Experiment gives Pd5 Sr1 (P6/mmm) a density of 9.266 g/cm³ (Cu5Ca type). Calculations on hexagonal Pd5 Sr1 (P6/mmm) with r²SCAN yield a density of 9.24 g/cm^3, an energy above the lowest-energy combination of other phases of -12 meV per atom, a cohesive energy (E<sub>coh</sub>) of 4.10 eV per atom and a density of states at the Fermi energy of 0.87 per eV per atom.
Calculations on hexagonal As1 Ca1 Pt2 (P6<sub>3</sub>/mmc) with r2SCAN+rVV10 yield a density of 11.00 g/cm^3, a cohesive energy (E<sub>coh</sub>) of 5.07 eV per atom and a density of states at the Fermi energy of 0.52 per eV per atom.
With r2SCAN+rVV10, we obtain for rhombohedral Ag1 In3 P4 Sn1 (R3m) a density of 5.08 g/cm^3, an energy above the lowest-energy combination of other phases of 83 meV per atom and a cohesive energy (E<sub>coh</sub>) of 3.36 eV per atom.
With GGA-PBE, we obtain for Tb2PdAg (Fm-3m) a density of 9.58 g/cm^3, an energy above the lowest-energy combination of other phases of 36 meV per atom and a density of states at the Fermi energy of 0.74 per eV per atom.
Calculations on anti-K2NiF4-type Ba<sub>4</sub>Sb<sub>2</sub>O with r²SCAN yield a density of 5.26 g/cm^3, an energy above the lowest-energy combination of other phases of -70 meV per atom and a cohesive energy (E<sub>coh</sub>) of 4.08 eV per atom.
With r²SCAN, we obtain for hexagonal Ba1 Be1 Si1 (P6<sub>3</sub>/mmc) a density of 3.96 g/cm^3, an energy above the lowest-energy combination of other phases of 128 meV per atom, a cohesive energy (E<sub>coh</sub>) of 3.73 eV per atom and a density of states at the Fermi energy of 0.31 per eV per atom.
With GGA-PBE, we obtain for orthorhombic As3 Fe2 Mn3 Ru1 (Amm2) a density of 8.16 g/cm^3, an energy above the lowest-energy combination of other phases of 22 meV per atom, a cohesive energy (E<sub>coh</sub>) of 4.31 eV per atom and a density of states at the Fermi energy of 0.44 per eV per atom.
With GGA-PBE, we obtain for rhombohedral O8 Pt3 Sr2 (R-3m) a density of 7.73 g/cm^3, an energy above the lowest-energy combination of other phases of -63 meV per atom and a cohesive energy (E<sub>coh</sub>) of 4.78 eV per atom.
With GGA-PBE, we obtain for RbCr4O8 (I4/m) a density of 4.82 g/cm^3, an energy above the lowest-energy combination of other phases of 22 meV per atom, a cohesive energy (E<sub>coh</sub>) of 5.20 eV per atom and a density of states at the Fermi energy of 0.27 per eV per atom.
Calculations on tetragonal Bi1 Mg1 Na1 (P4/nmm) with GGA-PBE yield a density of 4.80 g/cm^3, an energy above the lowest-energy combination of other phases of -117 meV per atom and a cohesive energy (E<sub>coh</sub>) of 2.12 eV per atom.
With r²SCAN, we obtain for hexagonal C1 Cu1 N2 Rb1 (P6<sub>3</sub>/mmc) (spin polarization neglected) a density of 2.30 g/cm^3 and a cohesive energy (E<sub>coh</sub>) of 4.51 eV per atom.
Calculations on tetragonal Ga1 Pt2 Si1 U1 (P4/nmm) with GGA-PBEsol yield a density of 13.97 g/cm^3 and a density of states at the Fermi energy of 1.58 per eV per atom.
With r2SCAN+D4, we obtain for triclinic (C<sub>12</sub>H<sub>8</sub>Cl)Cl (P-1) a density of 1.58 g/cm^3 and an energy above the lowest-energy combination of other phases of 249 meV per atom.
With r²SCAN, we obtain for Lu3Pd2Al4 (P-62m) a density of 8.08 g/cm^3, a cohesive energy (E<sub>coh</sub>) of 4.68 eV per atom and a density of states at the Fermi energy of 0.385 per eV per atom.
Calculations on Ti3N4 (C2/m) with r²SCAN yield a density of 4.46 g/cm^3, an energy above the lowest-energy combination of other phases of 28 meV per atom and a cohesive energy (E<sub>coh</sub>) of 6.38 eV per atom.
Calculations on monoclinic Ag2 O11 Ta4 (C2) with r²SCAN yield a density of 8.95 g/cm^3, an energy above the lowest-energy combination of other phases of 25 meV per atom and a cohesive energy (E<sub>coh</sub>) of 6.62 eV per atom.